Simulation summary

Within r²SCAN, a Zn atom (neighbours O at 1.94, 2.10 and 2.13 Å; H at 1.68 Å; nearest metal Zn at 2.71 Å; 1.68 Å from the defect) at interstitial H (charge -1; as H on metal; nearest metals Zn at 1.7 Å, Zn at 2.0 Å, Zn at 2.2 Å, Zn at 3.0 Å and Ga at 3.2 Å) in amorphous Ga-Zn oxide (Ga:Zn = 1:5) (remark: such values missed their lab check; a learned potential made the glass; usually not the lowest form at this charge) is found to have a ⁶⁷Zn quadrupole coupling constant (C_Q) of 24.3 MHz and an electric field gradient asymmetry parameter of 0.42.

A Zn atom (bonded to 4 O at 1.93 to 2.00 Å) in a-InGaZnO₄ obtained at a quenching rate of 270 K ps⁻¹ (non-defective cell, melt-quench realization 8) was studied in LAK on r²SCAN geometries (remark: such values missed their lab check; a learned potential made the glass), where its ⁶⁷Zn quadrupole coupling constant (C_Q) equals 34.4 MHz.

Within r²SCAN, a Zn atom (bonded to 4 O at 1.97 to 2.05 Å) (the higher in coupling of 2 such) in amorphous indium gallium zinc oxide with an atomic ratio of In:Ga:Zn = 5:1:6 (non-defective cell, melt-quench realization 1) (remark: such values missed their lab check; a learned potential made the glass) is found to have a ⁶⁷Zn quadrupole coupling constant (C_Q) of 12.7 MHz and an electric field gradient asymmetry parameter of 0.88.

A Zn atom (with a share of the trapped electrons; neighbours O at 1.93, 1.98 and 2.01 Å; nearest metal In at 2.77 Å; 2.1 Å from the defect) at an O vacancy (charge 0; the missing O was bonded to 3 In and 1 Zn; nearest metals In at 1.2 Å, Zn at 2.1 Å, In at 2.3 Å, In at 3.1 Å and In at 3.2 Å) in amorphous In-Zn oxide (In:Zn = 1:2) was studied in LAK on r²SCAN geometries (remark: such values missed their lab check; a learned potential made the glass; the structure isn't a minimum in HSE06), where its ⁶⁷Zn quadrupole coupling constant (C_Q) equals 17.8 MHz and its electric field gradient asymmetry parameter equals 0.19.